Simulation summary

orthorhombic Rb<sub>3</sub>Na<sub>6</sub>SbAs<sub>2</sub>O<sub>12</sub> [#23] was studied in r2SCAN meta-GGA, where its average distance between As and its 4 nearest neighbours equals 1.710 Å.